Simulation summary

Task: estimate the GLLB-SC result for rock-salt strontium monoselenide.
Answer: calculated E$_{g}$,dir − E$_{g}$ (GLLB-SC) 0.53 eV

Q: What does r2SCAN give for LiMgPt$_{2}$Ru$_{3}$IrO$_{16}$ (space group Imm2)?
A: The highest magnetic moment on any atom is 1.01 μ_B, the magnetization is 0.00 T and the E(lowest non-FM order) − E(FM) is -12.9 meV per magnetic atom.

Task: estimate the r2SCAN+rVV10 result for the (001) face of K$_{2}$ThRu$_{4}$Si$_{2}$P$_{2}$ (space group I4/mmm).
Answer: WF 2.51 eV

Q: What does r2SCAN give for SmTa26C27 (space group Fm-3m)?
A: The heat of formation is -0.66 eV per atom.

Task: estimate the r2SCAN result for Cs$_{2}$MgAgAs (space group Cmcm).
Answer: heat of formation -0.46 eV per atom

Task: estimate the r2SCAN result for Zn$_{3}$Co$_{4}$N$_{5}$ (space group I-4m2) (remark: the magnetic order is undecided).
Answer: magnetization M 0.00 μB/atom

Q: What does r2SCAN give for PaCo4B (space group P6/mmm)?
A: The volume per atom is 12.0 Å3/atom.

Task: estimate the r2SCAN result for the (10-14) surface of NaInO2 (space group R-3m).
Answer: surface energy γ 0.79 J/m²

Q: What does r2SCAN+rVV10 give for Ca$_{2}$HgN (space group Cmcm)?
A: The volume per atom is 20.9 Å3/atom.

Task: estimate the r2SCAN+rVV10 result for Tl$_{2}$Pb$_{2}$S$_{3}$ (space group R-3m).
Answer: magnetization M 0.00 μB/atom

Task: estimate the r2SCAN+U result for NaCa$_{3}$CeV$_{3}$O$_{13}$ (space group P1).
Answer: volume per atom 13.4 Å3/atom

Task: estimate the r2SCAN result for Al$_{3}$(NH)(NH$_{2}$)N$_{2}$ (space group P2$_{1}$).
Answer: calculated E$_{gap}$ 3.97 eV

Task: estimate the PBEsol result for magnesium difluoride (space group I4$_{1}$/amd).
Answer: rigidity modulus 31 GPa and Young modulus 82 GPa
Measurements on MgF2 (P42/mnm) find a Young's modulus of 114 GPa (polycrystal). Measurements on MgF2 (rutile, P42/mnm) find a shear modulus of 55.06 GPa (polycrystal, 298 K, ultrasonic pulse).

Task: estimate the r2SCAN result for SnB$_{3}$O$_{6}$ (space group R3).
Answer: rigidity modulus 28 GPa and Young modulus 65 GPa

Task: estimate the HSE06 with spin-orbit coupling result for B$_{14}$As$_{3}$P$_{11}$ (space group C2).
Answer: calculated E$_{gap}$ 1.87 eV

Task: estimate the r2SCAN+rVV10 result for the (331) face of Zn$_{26}$SnTe$_{27}$ (space group F-43m) (remark: may be polar).
Answer: surface energy γ 0.48 J/m²

Task: estimate the r2SCANh result for Sr4Ag6HgCd(AsO4)6 (space group P1).
Answer: calculated E$_{gap}$ 2.13 eV

Task: estimate the r2SCAN result for PtMo$_{15}$O$_{47}$ (space group P1).
Answer: volume per atom 13.7 Å3/atom

Task: estimate the r2SCAN+rVV10 result for half-Heusler ErNiSb (space group F-43m).
Answer: heat of formation -1.03 eV per atom

Q: What does r2SCAN give for NiFeTi$_{3}$Mo$_{17}$S$_{39}$ (space group P1)?
A: The bulk modulus K is 54 GPa.

Q: What does r2SCAN give for the (110) surface of Ta3Ru8Al5 (space group I4/mmm)?
A: The surface energy γ is 2.75 J/m².

Q: What does LDA give for YPd6Sn (space group Fm-3m)?
A: The magnetization M is 0.00 μB/atom.

Q: What does r2SCAN, against HSE06's band edges give for interstitial Cu in Ge2SiO6 (space group P42/mnm)?
A: The donor ionization energy is 0.11 eV and the depth ΔE of the deepest defect level from the closer of E$_{c}$ and E$_{v}$ is 2.33 eV.

Task: estimate the the study of doping limits (r2SCAN, against HSE06's band edges) result for lead metaantimonate (space group P-31m).
Answer: E$_{pin}$(p-type) − E$_{VBM}$ 0.10 eV and n-type doping limit below the CBM -0.30 eV